Computed values

Crystal	Case	Method	Remark	Result
a-SiO2 slab with 4.1 surface OH per nm²	reaction O-H* + HfCl4 → O-HfCl3* + HCl at a full inhibitor layer of trimethoxy(phenyl)silane (bound by SiPh(OMe)3 + H* → SiC8H11O2* + CH4O; 2.1 per nm²), less one molecule per cell,, 1.45 nm² supercell	HSE06-D3(BJ)//r²SCAN+rVV10	not checked against measurements; one patch of a glass that a learned potential made; the reference layer relaxed to a lower form; the slab has a lower form	transition-state energy (relative to the separated reactants) -0.69 eV; activation barrier (from the adsorbed state) 0.80 eV; shift of the transition-state energy by the inhibitor (inhibited less uninhibited surface, each at its best site) 0.04 eV; reaction energy (from the separated reactants to the adsorbed products) -1.01 eV; reaction energy (from the separated reactants to the separated products) -0.67 eV
a-Al2O3 slab with 7.2 surface OH per nm²	reaction O-H* + MoOCl4 → O-MoOCl3* + HCl at a full inhibitor layer of acetic acid (bound by AcOH + OH* → C2H3O2* + H2O; 5.4 per nm²), less one molecule per cell,, 1.11 nm² supercell	r²SCAN+rVV10	not checked against measurements; a surface atom is drawn up, over an unknown barrier; an unconfirmed saddle; one patch of a glass that a learned potential made; the reference layer relaxed to a lower form; the slab has a lower form	transition-state energy (relative to the separated reactants) 0.75 eV; activation barrier (from the adsorbed state) 1.65 eV; shift of the transition-state energy by the inhibitor (inhibited less uninhibited surface, each at its best site) 2.01 eV
amorphous Si3N4 with 4.3 NH2 and 4.3 NH per nm²	reaction N-H* + Ru(EtCp)2 → N-Ru(EtCp)* + EtCpH (Ru(EtCp)2 = bis(ethylcyclopentadienyl)ruthenium) at a full inhibitor layer of benzotriazole (bound by benzotriazole + NH2* → C6H4N3* + NH3; 3.4 per nm²), 1.16 nm² cell	HSE06-D3(BJ)//r²SCAN+rVV10	not checked against measurements; a structure isn't fully relaxed; from a constrained structure, not a true saddle; its edge-sharing tetrahedra may be unusually reactive; one patch of a glass that a learned potential made; the slab has a lower form	transition-state energy (relative to the separated reactants) 6.07 eV; activation barrier (from the adsorbed state) 6.81 eV; shift of the transition-state energy by the inhibitor (inhibited less uninhibited surface, each at its best site) 4.39 eV
pristine W(110)	reaction [C7H5O]* + Hf(NMe2)4 → NMe2* + [C7H5O]Hf(NMe2)3* (Hf(NMe2)4 = tetrakis(dimethylamido)hafnium) at a full inhibitor layer of benzaldehyde (bound by benzaldehyde → C7H5O* + ½ H2; 2.0 per nm²), 1.48 nm² supercell	rev-vdW-DF2//r²SCAN+rVV10	not checked against measurements; an unconfirmed saddle	transition-state energy (relative to the separated reactants) 0.26 eV; activation barrier (from the adsorbed state) 0.94 eV
pristine Ru(0001)	reaction Hf(NMe2)4 → C8H23HfN4* + H* (by C-H scission; Hf(NMe2)4 = tetrakis(dimethylamido)hafnium) at a full inhibitor layer of isopropanol (bound by iPrOH → C3H7O* + ½ H2; 3.8 per nm²), 1.57 nm² supercell	rev-vdW-DF2//r²SCAN+rVV10	not checked against measurements; an unconfirmed saddle; the inhibitors move aside, over an unknown barrier	transition-state energy (relative to the separated reactants) 0.79 eV; activation barrier (from the adsorbed state) 1.30 eV; shift of the transition-state energy by the inhibitor (inhibited less uninhibited surface, each at its best site) 3.63 eV
bare amorphous HfO2	reaction [C2H6N]* + MoO2Cl2 → Cl* + [C2H6N]MoO2Cl at a full inhibitor layer of (dimethylamino)trimethylsilane (bound by SiMe3(NMe2) → SiC3H9* + C2H6N*; 0.8 per nm²), 1.19 nm² cell	rev-vdW-DF2//r²SCAN+rVV10	not checked against measurements; from a constrained structure, not a true saddle; one patch of a glass that a learned potential made	transition-state energy (relative to the separated reactants) -0.05 eV; activation barrier (from the adsorbed state) 1.21 eV